DFT results

Formula, Space group, Case, experiment, Functional, Remark, Result
BiSbS2O6F2, Pm, -, -, PBEsol, -, "⟨ε∞⟩ 3.566; n_avg (long-wavelength limit, mean over directions) 1.889"
Cs2AlGaF8, I4/mmm, -, -, AK13, -, "⟨ε∞⟩ 2.061; n_avg (long-wavelength limit, mean over directions) 1.435; birefringence (ne − no) -0.016"
SrCoO6Cl, P312, -, -, PBEsol, doubtful, "⟨ε∞⟩ 6.795; n_avg (long-wavelength limit, mean over directions) 2.607"
Cu5AuAs2, I4/mmm, -, -, PBEsol, doubtful, "⟨ε∞⟩ 9.202; n_avg (long-wavelength limit, mean over directions) 3.034"
Cd2Zn2S3Se, Cmm2, +2.4% uniaxial strain along [010], -, r²SCAN+D3(BJ), -, "⟨ε∞⟩ 5.759; n_avg (long-wavelength limit, mean over directions) 2.400"
Cs2Bi2O5, P1, -, -, PBEsol, -, "⟨ε∞⟩ 4.379; n_avg (long-wavelength limit, mean over directions) 2.093"
ordered Rb0.5K0.5O, C2/c, -, -, LDA, -, "⟨ε∞⟩ 2.759; n_avg (long-wavelength limit, mean over directions) 1.661"
MgCdZn3S5, R3m, -, -, r²SCAN+D3(BJ), -, "⟨ε∞⟩ 5.073; n_avg (long-wavelength limit, mean over directions) 2.252; birefringence (ne − no) -0.009"
ZnSiPAs, Cc, -, -, PBEsol, doubtful, "⟨ε∞⟩ 11.84; n_avg (long-wavelength limit, mean over directions) 3.441"
Cs5AuO2Se, P4/mmm, -, -, PBEsol, -, "⟨ε∞⟩ 3.729; n_avg (long-wavelength limit, mean over directions) 1.931"
PbS, P21/m, P = 1.5 GPa, "PbS (NaCl type, Fm-3m) at ambient pressure: electronic permittivity = 17.2 (300 K); PbS (rock salt, Fm-3m) at ambient pressure: refractive index = 4.1 (300 K)", PBEsol, doubtful, "⟨ε∞⟩ 12.92; n_avg (long-wavelength limit, mean over directions) 3.594"
ordered Al1.5Ga0.5Se3, Cm, -, -, r2SCAN, -, "⟨ε∞⟩ 4.850; n_avg (long-wavelength limit, mean over directions) 2.202"
In2ZrF6, C2/m, -2% uniaxial strain parallel to [100], -, r2SCAN, doubtful: the cell may not be fully relaxed, ⟨ε∞⟩ 3.213
Tl2PtBr5Cl, I4mm, -, -, r2SCAN, -, "⟨ε∞⟩ 4.761; n_avg (long-wavelength limit, mean over directions) 2.182"
Ba4Li3AgAs4, Imm2, using the Ba4Li3AgP4 cell parameters, -, PBEsol, doubtful, "⟨ε∞⟩ 10.75; n_avg (long-wavelength limit, mean over directions) 3.279"
K2TaSCl5, I4mm, -, -, N12, -, "⟨ε∞⟩ 3.210; n_avg (long-wavelength limit, mean over directions) 1.792; birefringence (ne − no) 0.065"